Simulation summary

perovskite BaZrO3, (111) film at -2% biaxial strain, space group P-1, pseudocubic axes a ≤ b ≤ c, single domain at 0 K and fixed strain by PBEsol (remark: not checked against measurements) -> minimum eigenvalue of the total (electronic + ionic) dielectric tensor 40.3, second-largest eigenvalue of the total (electronic + ionic) dielectric tensor 44.9, ε_static (largest eigenvalue) 49.6
Mg-doped SrHfO3 perovskite (1 Mg replacing Sr per 8 f.u.), stress-free, space group Pm, pseudocubic axes a ≤ b ≤ c, single domain at 0 K and fixed strain by r²SCAN+rVV10 with PBEsol's Born charges and ε∞ (remark: this method missed its lab check) -> minimum eigenvalue of the total (electronic + ionic) dielectric tensor 22.6, second-largest eigenvalue of the total (electronic + ionic) dielectric tensor 25.1, ε_static (largest eigenvalue) 28.1
perovskite SrTiO3 with 2 N substituting for O and 1 O vacancy per 4 formula units, lowest-energy configuration found, zero stress, space group P1, pseudocubic axes a ≤ b ≤ c, single-domain response at 0 K and constant strain by LDA (remark: the same calculation in r2SCAN+rVV10 missed its lab check; the cell is polar, so this may be a frozen ferroelectric's response; omits the quantum motion that keeps real SrTiO3 non-polar) -> minimum eigenvalue of the total (electronic + ionic) dielectric tensor 51.0, second-largest eigenvalue of the total (electronic + ionic) dielectric tensor 56.0, ε_static (largest eigenvalue) 65.0
rutile TiO2 with 1 B for Ti and 1 Ta for Ti in 8 formula units, lowest arrangement found, stress-free, space group P1, the ideal rutile cell's axes a ≤ b, single domain at 0 K and fixed strain by r²SCAN+rVV10 with PBEsol's Born charges and ε∞ (remark: this method missed its lab check; the cell is polar, so this may be a frozen ferroelectric's response; undoped rutile TiO2 comes out much too soft) -> minimum eigenvalue of the total (electronic + ionic) dielectric tensor 62.2, second-largest eigenvalue of the total (electronic + ionic) dielectric tensor 67.8, ε_static (largest eigenvalue) 156
rutile TiO2 with 1 Al for Ti and 1 interstitial H in 8 formula units, lowest arrangement found, (110) film at +2% biaxial strain, space group P1, the ideal rutile cell's axes a ≤ b, single domain at 0 K and fixed strain by LDA (remark: the same calculation in r2SCAN+rVV10 missed its lab check; the cell is polar, so this may be a frozen ferroelectric's response; undoped rutile TiO2 comes out much too soft) -> minimum eigenvalue of the total (electronic + ionic) dielectric tensor 77.2, second-largest eigenvalue of the total (electronic + ionic) dielectric tensor 84.7, ε_static (largest eigenvalue) 328
anatase TiO2 with 2 Bi for Ti and 1 O vacancy in 16 formula units, lowest arrangement found, stress-free, space group P-1, the ideal anatase cell's axes a ≤ b, single domain at 0 K and fixed strain by r²SCAN+rVV10 with PBEsol's Born charges and ε∞ (remark: this method missed its lab check; the anatase cell is partly reconstructed) -> minimum eigenvalue of the total (electronic + ionic) dielectric tensor 27.6, second-largest eigenvalue of the total (electronic + ionic) dielectric tensor 36.4, ε_static (largest eigenvalue) 49.6
rock-salt MgO with 4 Be for Mg in 16 formula units, one quasi-random cell, (111) film clamped to the lattice of NbN, space group P1, pseudocubic axes a ≤ b ≤ c, single domain at 0 K and fixed strain by PBEsol (remark: the same calculation in r2SCAN+rVV10 missed its lab check; the rock-salt cell is probably only metastable; the rock-salt cell is far from its ideal form; for one orientation of the dopants; r2SCAN+rVV10 misses the rise in permittivity seen in real (Be,Mg)O films) -> minimum eigenvalue of the total (electronic + ionic) dielectric tensor 6.26, second-largest eigenvalue of the total (electronic + ionic) dielectric tensor 8.11, ε_static (largest eigenvalue) 24.4
rutile-structured TiO2 with 2 gallium substituted for titanium and 1 missing oxygen atom per 8 formula units, lowest-energy configuration found, (110) film under 0% biaxial strain, space group Cm, ideal rutile axes with a ≤ b, single domain at 0 K and constant strain by r²SCAN+rVV10 with PBEsol's Born charges and ε∞ (remark: this method missed its lab check; functionals disagree on whether it's polar; for one orientation of the dopants; the cell is polar, so this may be a frozen ferroelectric's response; undoped rutile TiO2 comes out much too soft) -> minimum eigenvalue of the total (electronic + ionic) dielectric tensor 52.5, second-largest eigenvalue of the total (electronic + ionic) dielectric tensor 86.4, ε_static (largest eigenvalue) 424
TiO2 in the rutile structure, (101) film at -0.5% biaxial strain, space group P21/c, the ideal rutile cell's axes, single domain at 0 K and fixed strain by PBEsol (remark: the same calculation in r2SCAN+rVV10 missed its lab check; functionals disagree over twofold along one direction; its symmetry isn't settled; undoped rutile TiO2 comes out much too soft) -> minimum eigenvalue of the total (electronic + ionic) dielectric tensor 335, second-largest eigenvalue of the total (electronic + ionic) dielectric tensor 340, ε_static (largest eigenvalue) 960
anatase polymorph of TiO2 with 1 Y and 1 Sb incorporated substitutionally at Ti sites for every 8 formula units, lowest-energy configuration in the search, zero-stress geometry, symmetry P1, a ≤ b along the parent anatase axes, single-domain crystal at constant strain, 0 K by r²SCAN+rVV10 with PBEsol's Born charges and ε∞ (remark: this method missed its lab check; functionals disagree on whether it's polar; the cell is polar, so this may be a frozen ferroelectric's response) -> minimum eigenvalue of the total (electronic + ionic) dielectric tensor 19.4, second-largest eigenvalue of the total (electronic + ionic) dielectric tensor 36.5, ε_static (largest eigenvalue) 64.8
rutile TiO2/SnO2 (100) superlattice, 2 and 2 cation planes in turn, stress-free, space group Pc, the ideal rutile cell's axes, single domain at 0 K and fixed strain by PBEsol (remark: the same calculation in r2SCAN+rVV10 missed its lab check; the cell is polar, so this may be a frozen ferroelectric's response; undoped rutile TiO2 comes out much too soft) -> minimum eigenvalue of the total (electronic + ionic) dielectric tensor 21.8, second-largest eigenvalue of the total (electronic + ionic) dielectric tensor 31.1, ε_static (largest eigenvalue) 37.2
rutile TiO2/ZrO2 (001) superlattice, 1 and 3 cation planes in turn, stress-free, space group Cmmm, the ideal rutile cell's axes a ≤ b, single domain at 0 K and fixed strain by LDA (remark: the same calculation in r2SCAN+rVV10 missed its lab check; undoped rutile TiO2 comes out much too soft) -> minimum eigenvalue of the total (electronic + ionic) dielectric tensor 58.1, second-largest eigenvalue of the total (electronic + ionic) dielectric tensor 60.0, ε_static (largest eigenvalue) 68.7
rutile-structured TiO2 with 2 yttrium substituted for titanium and 1 missing oxygen atom per 24 formula units, stress-free P1 phase, most stable arrangement tested, ideal rutile frame with a ≤ b, single-domain state at fixed strain and 0 K by LDA (remark: the same calculation in r2SCAN+rVV10 missed its lab check; the rutile cell can't hold a distortion that may lower it; a very soft mode makes the permittivity uncertain along one axis; the cell is polar, so this may be a frozen ferroelectric's response; undoped rutile TiO2 comes out much too soft) -> minimum eigenvalue of the total (electronic + ionic) dielectric tensor 74.6, second-largest eigenvalue of the total (electronic + ionic) dielectric tensor 93.8, ε_static (largest eigenvalue) 315
SrSnO3 (perovskite), film with -2% biaxial strain in the (111) plane, P21/c symmetry, pseudocubic frame with a ≤ b ≤ c, single-domain state at constant strain and 0 K by PBEsol (remark: not checked against measurements) -> minimum eigenvalue of the total (electronic + ionic) dielectric tensor 14.4, second-largest eigenvalue of the total (electronic + ionic) dielectric tensor 15.4, ε_static (largest eigenvalue) 16.8
rock-salt-structured MgO with Mg-site Be substitution (4 in 16 f.u.), one quasi-random cell, (111) film at +1% biaxial strain, space group P1, pseudocubic axes a ≤ b ≤ c, single domain at 0 K and fixed strain by LDA (remark: the same calculation in r2SCAN+rVV10 missed its lab check; for one orientation of the dopants; r2SCAN+rVV10 misses the rise in permittivity seen in real (Be,Mg)O films) -> minimum eigenvalue of the total (electronic + ionic) dielectric tensor 8.96, second-largest eigenvalue of the total (electronic + ionic) dielectric tensor 9.28, ε_static (largest eigenvalue) 11.6
Hf-doped SrTiO3 perovskite (1 Hf replacing Ti per 8 f.u.), stress-free, space group R3, pseudocubic axes a ≤ b ≤ c, single domain at 0 K and fixed strain by PBEsol (remark: the same calculation in r2SCAN+rVV10 missed its lab check; the cell is polar, so this may be a frozen ferroelectric's response; omits the quantum motion that keeps real SrTiO3 non-polar) -> minimum eigenvalue of the total (electronic + ionic) dielectric tensor 74.0, second-largest eigenvalue of the total (electronic + ionic) dielectric tensor 103, ε_static (largest eigenvalue) 103